Simulation summary

Calculations on an O atom (of a hydroxyl; neighbours Zn at 2.06 Å (which has 4 O), In at 2.28 Å (6 O), In at 2.29 Å (6 O); H at 0.972 Å; 0.97 Å from the defect) at interstitial H (charge +1; as a hydroxyl; nearest metals Zn at 2.5 Å, In at 2.6 Å, In at 2.6 Å, Zn at 2.6 Å and Zn at 2.9 Å) in a-InZnO (In:Zn = 1:1) (1 eV broadening, energy scale calibrated to ZnO's measured peak) with r²SCAN with a full core hole (remark: not checked against measurements; a learned potential made the glass; includes a lasting rearrangement of the glass) yield an oxygen K-edge photoabsorption cross section at peak 1 of 2 of 1.45 Mb and a maximum cross-section σ_max of O K-edge absorption peak 2 of 2 of 1.01 Mb.
With r²SCAN with half a core hole, we obtain for an O atom (neighbours Zn at 1.87 Å (which has 4 O), In at 2.06 Å (5 O), In at 2.08 Å (6 O)) in non-crystalline In–Ga–Zn oxide with [In]:[Ga]:[Zn] = 4:2:3 (defect-free, quenched sample 2, 1 eV broadening, energy scale calibrated to ZnO's measured peak) (remark: not checked against measurements; a learned potential made the glass) an oxygen K-edge photoabsorption cross section at peak 1 of 4 of 0.84 Mb, a maximum cross-section σ_max of O K-edge absorption peak 2 of 4 of 0.88 Mb, a σ_peak (O K-edge XAS, peak 3 of 4) of 0.94 Mb and an O K-edge XAS peak cross-section (peak 4 of 4) of 0.56 Mb.
With LAK with a full core hole on r²SCAN geometries, we obtain for an O atom (neighbours Ga at 2.05 Å (which has 6 O), In at 2.11 Å (6 O), In at 2.15 Å (3 O), In at 2.25 Å (5 O); 2.14 Å from the defect) at an O vacancy (charge 0; the missing O was bonded to 3 In and 1 Ga; nearest metals In at 1.7 Å, In at 2.2 Å, Ga at 2.2 Å, In at 2.3 Å and Ga at 3.5 Å) in glassy InGaZnO4 (1 eV broadening, energy scale calibrated to ZnO's measured peak) (remark: not checked against measurements; a learned potential made the glass; it may ionize in a larger cell) an oxygen K-edge photoabsorption cross section at peak 1 of 4 of 1.02 Mb, a maximum cross-section σ_max of O K-edge absorption peak 2 of 4 of 0.58 Mb, a σ_peak (O K-edge XAS, peak 3 of 4) of 0.57 Mb and an O K-edge XAS peak cross-section (peak 4 of 4) of 0.39 Mb.
Calculations on an O atom (neighbours In at 2.07 Å (which has 6 O), In at 2.09 Å (6 O), In at 2.12 Å (5 O)) in non-crystalline In–Ga–Zn oxide with [In]:[Ga]:[Zn] = 1:2:1 (defect-free, quenched sample 1, 1 eV broadening, energy scale calibrated to ZnO's measured peak) with r²SCAN with a full core hole (remark: not checked against measurements; a learned potential made the glass) yield an oxygen K-edge photoabsorption cross section at peak 1 of 3 of 1.03 Mb, a maximum cross-section σ_max of O K-edge absorption peak 2 of 3 of 0.84 Mb and a σ_peak (O K-edge XAS, peak 3 of 3) of 0.45 Mb.